First-principles data

- non-crystalline Si$_{0.43}$N$_{0.31}$H$_{0.26}$ (mass density 2.495 g cm⁻³): r2SCAN+rVV10 (remark: a learned potential made the glass) Born effective charge averaged over H atoms -0.46 e, Born effective charge averaged over N atoms -2.78 e, Born effective charge averaged over Si atoms 2.26 e
- non-crystalline ZrO$_{2}$-La$_{2}$O$_{3}$-HfO$_{2}$-TiO$_{2}$ (molar ratio 59.9:13:13.6:13.6): r2SCAN+rVV10 (remark: a learned potential made the glass) Born effective charge averaged over Hf atoms 4.98 e, Born effective charge averaged over La atoms 4.32 e, Born effective charge averaged over O atoms -2.59 e, Born effective charge averaged over Ti atoms 4.63 e, Born effective charge averaged over Zr atoms 5.10 e
- amorphous Al90Mg10 oxynitride with 50% N: r2SCAN+rVV10 (remark: a learned potential made the glass) Born effective charge averaged over Al atoms 2.59 e, Born effective charge averaged over Mg atoms 2.04 e, Born effective charge averaged over N atoms -2.32 e, Born effective charge averaged over O atoms -2.05 e
- non-crystalline Hf$_{0.79}$Al$_{0.21}$O$_{1.7}$N$_{0.13}$: r2SCAN+rVV10 (remark: a learned potential made the glass) Born effective charge averaged over Al atoms 3.02 e, Born effective charge averaged over Hf atoms 4.90 e, Born effective charge averaged over N atoms -2.96 e, Born effective charge averaged over O atoms -2.42 e
- non-crystalline Al$_{2}$O$_{3}$-MgO (molar ratio 83.5:16.5): r2SCAN+rVV10 (remark: a learned potential made the glass) Born effective charge averaged over Al atoms 2.74 e, Born effective charge averaged over Mg atoms 2.02 e, Born effective charge averaged over O atoms -1.84 e
- non-crystalline Al$_{0.49}$B$_{0.39}$Si$_{0.12}$O$_{0.86}$N$_{0.46}$: r2SCAN+rVV10 (remark: a learned potential made the glass) Born effective charge averaged over Al atoms 2.82 e, Born effective charge averaged over B atoms 2.07 e, Born effective charge averaged over N atoms -2.10 e, Born effective charge averaged over O atoms -1.85 e, Born effective charge averaged over Si atoms 3.17 e
- non-crystalline Zr$_{0.9}$La$_{0.1}$ON$_{0.64}$: r2SCAN+rVV10 (remark: a learned potential made the glass) Born effective charge averaged over La atoms 4.38 e, Born effective charge averaged over N atoms -3.41 e, Born effective charge averaged over O atoms -2.78 e, Born effective charge averaged over Zr atoms 5.00 e
- non-crystalline Sn$_{0.79}$Ga$_{0.13}$In$_{0.08}$O$_{1.895}$: r2SCAN+rVV10 (remark: a learned potential made the glass) Born effective charge averaged over Ga atoms 3.14 e, Born effective charge averaged over In atoms 3.43 e, Born effective charge averaged over O atoms -2.09 e, Born effective charge averaged over Sn atoms 4.15 e
- non-crystalline Hf$_{0.51}$Al$_{0.49}$O$_{0.99}$N$_{0.51}$: r2SCAN+rVV10 (remark: a learned potential made the glass) Born effective charge averaged over Al atoms 2.90 e, Born effective charge averaged over Hf atoms 4.60 e, Born effective charge averaged over N atoms -2.83 e, Born effective charge averaged over O atoms -2.34 e
- non-crystalline Zr$_{0.58}$Hf$_{0.42}$O$_{2}$: r2SCAN+rVV10 (remark: a learned potential made the glass) Born effective charge averaged over Hf atoms 5.11 e, Born effective charge averaged over O atoms -2.56 e, Born effective charge averaged over Zr atoms 5.15 e
- amorphous Ge15Se67Te18: r2SCAN+rVV10 (remark: a learned potential made the glass) Born effective charge averaged over Ge atoms 2.47 e, Born effective charge averaged over Se atoms -0.76 e, Born effective charge averaged over Te atoms 0.78 e
- non-crystalline La$_{2}$O$_{3}$-SiO$_{2}$-ZrO$_{2}$-Sc$_{2}$O$_{3}$ (molar ratio 35.3:33.1:23:8.6): r2SCAN+rVV10 (remark: a learned potential made the glass) Born effective charge averaged over La atoms 4.12 e, Born effective charge averaged over O atoms -2.34 e, Born effective charge averaged over Sc atoms 3.57 e, Born effective charge averaged over Si atoms 3.24 e, Born effective charge averaged over Zr atoms 4.75 e
- non-crystalline Al$_{2}$O$_{3}$-La$_{2}$O$_{3}$-Nb$_{2}$O$_{5}$ (molar ratio 55:29:16): r2SCAN+rVV10 (remark: a learned potential made the glass) Born effective charge averaged over Al atoms 2.80 e, Born effective charge averaged over La atoms 4.11 e, Born effective charge averaged over Nb atoms 5.17 e, Born effective charge averaged over O atoms -2.14 e
- amorphous Si77B23 oxynitride with 77% N: r2SCAN+rVV10 (remark: a learned potential made the glass) Born effective charge averaged over B atoms 2.08 e, Born effective charge averaged over N atoms -2.29 e, Born effective charge averaged over O atoms -1.91 e, Born effective charge averaged over Si atoms 3.27 e
- non-crystalline Zr$_{0.61}$Hf$_{0.39}$O$_{2}$: r2SCAN+rVV10 (remark: a learned potential made the glass) Born effective charge averaged over Hf atoms 5.06 e, Born effective charge averaged over O atoms -2.55 e, Born effective charge averaged over Zr atoms 5.15 e
- non-crystalline SiO$_{2}$-B$_{2}$O$_{3}$-K$_{2}$O (molar ratio 77.3:12.9:9.8): r2SCAN+rVV10 (remark: a learned potential made the glass) Born effective charge averaged over B atoms 2.21 e, Born effective charge averaged over K atoms 1.18 e, Born effective charge averaged over O atoms -1.60 e, Born effective charge averaged over Si atoms 3.17 e
- non-crystalline SiO$_{2}$-B$_{2}$O$_{3}$-Al$_{2}$O$_{3}$ (molar ratio 85.1:8:6.9): r2SCAN+rVV10 (remark: a learned potential made the glass) Born effective charge averaged over Al atoms 2.67 e, Born effective charge averaged over B atoms 2.23 e, Born effective charge averaged over O atoms -1.61 e, Born effective charge averaged over Si atoms 3.19 e
- non-crystalline HfO$_{2}$-Al$_{2}$O$_{3}$-ZrO$_{2}$-TiO$_{2}$ (molar ratio 64.8:9.9:19.8:5.5): r2SCAN+rVV10 (remark: a learned potential made the glass) Born effective charge averaged over Al atoms 3.05 e, Born effective charge averaged over Hf atoms 4.98 e, Born effective charge averaged over O atoms -2.43 e, Born effective charge averaged over Ti atoms 4.70 e, Born effective charge averaged over Zr atoms 5.13 e
- non-crystalline Si$_{0.67}$Zr$_{0.17}$Al$_{0.09}$Ca$_{0.07}$O$_{1.19}$N$_{0.46}$: r2SCAN+rVV10 (remark: a learned potential made the glass) Born effective charge averaged over Al atoms 2.77 e, Born effective charge averaged over Ca atoms 2.50 e, Born effective charge averaged over N atoms -2.32 e, Born effective charge averaged over O atoms -1.95 e, Born effective charge averaged over Si atoms 3.30 e, Born effective charge averaged over Zr atoms 4.49 e
- amorphous Si54Mg29La11K6 oxide: r2SCAN+rVV10 (remark: a learned potential made the glass) Born effective charge averaged over K atoms 1.20 e, Born effective charge averaged over La atoms 3.86 e, Born effective charge averaged over Mg atoms 2.02 e, Born effective charge averaged over O atoms -1.75 e, Born effective charge averaged over Si atoms 3.08 e
- non-crystalline In$_{0.78}$Ga$_{0.17}$Sn$_{0.05}$O$_{1.525}$: r2SCAN+rVV10 (remark: a learned potential made the glass) Born effective charge averaged over Ga atoms 3.00 e, Born effective charge averaged over In atoms 3.26 e, Born effective charge averaged over O atoms -2.14 e, Born effective charge averaged over Sn atoms 4.01 e
- non-crystalline Si$_{0.62}$Mg$_{0.17}$Y$_{0.11}$Al$_{0.1}$O$_{0.59}$N$_{0.75}$: r2SCAN+rVV10 (remark: a learned potential made the glass) Born effective charge averaged over Al atoms 2.76 e, Born effective charge averaged over Mg atoms 2.11 e, Born effective charge averaged over N atoms -2.34 e, Born effective charge averaged over O atoms -2.03 e, Born effective charge averaged over Si atoms 3.11 e, Born effective charge averaged over Y atoms 3.65 e
- non-crystalline La$_{2}$O$_{3}$-ZrO$_{2}$-Al$_{2}$O$_{3}$-HfO$_{2}$ (molar ratio 20.5:39.7:16.4:23.3): r2SCAN+rVV10 (remark: a learned potential made the glass) Born effective charge averaged over Al atoms 2.85 e, Born effective charge averaged over Hf atoms 4.90 e, Born effective charge averaged over La atoms 4.19 e, Born effective charge averaged over O atoms -2.41 e, Born effective charge averaged over Zr atoms 4.86 e
- non-crystalline Al$_{2}$O$_{3}$-Y$_{2}$O$_{3}$-SiO$_{2}$ (molar ratio 42.1:23.1:34.7): r2SCAN+rVV10 (remark: a learned potential made the glass) Born effective charge averaged over Al atoms 2.75 e, Born effective charge averaged over O atoms -1.92 e, Born effective charge averaged over Si atoms 3.17 e, Born effective charge averaged over Y atoms 3.64 e